First-principles data

compound  case  functional  result
YF2(H2O)-OY(OH)2(H2O) + H2O2 (aq), TS3 of Y-O cleavage, Y2O3 cluster model, O-O bond of H2O2 preserved  3 further explicit waters, etchant at 1 mol/L, a path on which the metal first binds the new group; at this point: H transfer  ωB97M-V/SMD//B3LYP-D4  Y-O Wiberg bond order (bond to the leaving group) 0.39; intrinsic atomic orbital charge on the central Y 1.39 e; intrinsic atomic orbital charge on the leaving O -0.87 e
intermediate for aqueous cleavage of the Y-O bond in the YF2(H2O)-OY(OH)2(H2O) cluster model of Y2O3 by HF in the presence of H3O⁺  3 further explicit waters, etchant at 1 mol/L, its parts already together, a path on which the metal first binds the new group; at this point: with the bond whole and a new group other than water on the metal  ωB97M-V/SMD//B3LYP-D4  Y-O Wiberg bond order (bond to the leaving group) 0.45